(0001) Ti4GaC3 MAX phase surface by r2SCAN meta-GGA => surface energy 2.26 J/m²
YZnSn [P63/mmc], (10-12) surface by r2SCAN meta-GGA => surface energy 1.26 J/m²
(001) CrSI surface [Pmmn, orthorhombic] by r²SCAN+rVV10 => surface energy 0.13 J/m²
(0001) InGeTe3 surface [R-3, rhombohedral] by r2SCAN meta-GGA => surface energy 0.04 J/m²
(310) Mg2HgTe3 surface [Imm2, orthorhombic] by r2SCAN meta-GGA => surface energy 0.36 J/m²
(105) AgMg2AlTe4 surface [I-4, tetragonal] by r²SCAN+rVV10 (remark: perhaps lowered by a distortion) => surface energy 0.52 J/m²
(21-30) Sc3Pd2In3 surface [P-62m, hexagonal] by r2SCAN meta-GGA => surface energy 1.32 J/m²
(121) orthorhombic perovskite NdCoO3 surface, non-spin-polarized by r2SCAN meta-GGA => surface energy 1.59 J/m²
(102) MgGeAs2 surface [I-42d, tetragonal] by r²SCAN+rVV10 => surface energy 0.80 J/m²
(130) TbNiIn2 surface [Cmcm, orthorhombic], non-spin-polarized by r²SCAN+rVV10 => surface energy 1.31 J/m²
(001) Y5Bi4Te surface [I4/m, tetragonal] by r²SCAN+rVV10 => surface energy 0.65 J/m²
(113) Mg4ZrPd15 surface [P4/mmm, tetragonal] by r2SCAN meta-GGA => surface energy 1.56 J/m²
(10-14) CaCdO2 surface [R-3m, rhombohedral] by r2SCAN meta-GGA => surface energy 0.76 J/m²
(331) FeCo surface [Fd-3m, cubic] by r2SCAN meta-GGA => surface energy 2.68 J/m²
(01-11) HgSb2 surface [P-3m1, trigonal] by r²SCAN+rVV10 (remark: perhaps lowered by a distortion) => surface energy 0.43 J/m²
Li3YMg4 [P4/mmm], (100) surface by r2SCAN meta-GGA => surface energy 0.83 J/m²